Computed values

Zr$_{2}$Mo$_{3}$Si$_{4}$ in P2$_{1}$/c, #14, (010) facet, thickness t = 6.7 Å; r²SCAN+SOC; density of states N(E) averaged over approximately E$_{F}$ ± 0.2 eV 0.520 states/eV per atom
RhPt$_{2}$ in I4$_{1}$/amd, #141, (001) facet, thickness t = 17.4 Å; r²SCAN+rVV10; density of states N(E) averaged over approximately E$_{F}$ ± 0.2 eV 1.732 states/eV per atom
hcp Ag, (10-11) facet, thickness t = 8.8 Å; HSE06; density of states N(E) averaged over approximately E$_{F}$ ± 0.2 eV 0.254 states/eV per atom
Ti$_{2}$NbSb in P4/mmm, #123, (110) facet, thickness t = 4.9 Å; HSE06; density of states N(E) averaged over approximately E$_{F}$ ± 0.2 eV 0.700 states/eV per atom
ordered Ba$_{0.5}$Sr$_{0.5}$Au$_{2}$ in P6/mmm, #191, (11-20) facet, thickness t = 9.5 Å; LDA; density of states N(E) averaged over approximately E$_{F}$ ± 0.2 eV 0.383 states/eV per atom
Rh$_{2}$ZnGe in Fm-3m, #225; PBEsol; density of states N(E) averaged over approximately E$_{F}$ ± 0.2 eV 0.481 states/eV per atom; mean Fermi velocity ⟨v$_{F}$⟩ 4.114 10⁵ m/s
CoIn2 in Fddd, (100) surface, 5.2 Å film; PBEsol; density of states N(E) averaged over approximately E$_{F}$ ± 0.2 eV 0.853 states/eV per atom; spin polarization near the Fermi level -38.04 %; maximum spin magnetic moment on a single atom 1.142 μ_B
MnRh3Ga2 in P-3m1; PBEsol; density of states N(E) averaged over approximately E$_{F}$ ± 0.2 eV 0.336 states/eV per atom; spin polarization near the Fermi level 39.59 %; isotropic shear modulus μ (Hill approximation) 93.10 GPa; E$_{VRH}$ 243.5 GPa; single-crystal elastic constant C11 345.5 GPa; single-crystal elastic constant C12 150.1 GPa
Sc$_{4}$InBiN$_{2}$ in P-6m2, #187, (11-20) facet, thickness t = 8.2 Å; PBEsol; density of states N(E) averaged over approximately E$_{F}$ ± 0.2 eV 0.660 states/eV per atom
Ta$_{2}$W$_{3}$Mo$_{2}$ in R-3m, #166, (10-11) facet, thickness t = 11.4 Å; BLYP; density of states N(E) averaged over approximately E$_{F}$ ± 0.2 eV 0.738 states/eV per atom
Ni3Cu in P4/mmm; PBEsol; density of states N(E) averaged over approximately E$_{F}$ ± 0.2 eV 1.328 states/eV per atom; mean Fermi velocity ⟨v$_{F}$⟩ 2.307 10⁵ m/s; spin polarization near the Fermi level -72.25 %; maximum spin magnetic moment on a single atom 0.637 μ_B
Ir$_{2}$Co in C2/m, #12, (100) facet, thickness t = 4.7 Å; PBEsol; density of states N(E) averaged over approximately E$_{F}$ ± 0.2 eV 1.563 states/eV per atom; spin polarization near the Fermi level -16.12 %; maximum spin magnetic moment on a single atom 1.145 μ_B